Calculated properties

- rhombohedral Y3Sc3Al2N8 (space group #160): r²SCAN E_f -1.76 eV atom⁻¹
- orthorhombic Ca2Pt2Hg (space group #71): r²SCAN D(E) averaged from about 0.2 eV below to about 0.2 eV above EF 0.405 states/eV per atom, G_Hill 28.93 GPa, polycrystalline Young's modulus (Hill) 77.76 GPa, Poisson's ratio from the Hill-averaged bulk and shear moduli 0.344, longitudinal sound velocity vl (polycrystalline) 3.486 km/s, speed of sound (shear waves, polycrystal) 1.700 km/s